Calculated properties

Crystal & Symmetry & Functional & Result \\
\hline
HfSn2Te6 & P-3m1 & rVV10 & density of states within about 0.2 eV of the Fermi level 0.522 states/eV per atom \\
TiRu$_2$RhAl$_2$ & Cmmm & DFT-HSE06 & density of states within about 0.2 eV of the Fermi level 0.237 states/eV per atom; shear modulus (Hill average) 125.0 GPa; Young's modulus (Hill average) 317.5 GPa; Poisson's ratio (Hill average) 0.270; longitudinal speed of sound in a polycrystal 6.890 km/s; transverse speed of sound in a polycrystal 3.869 km/s \\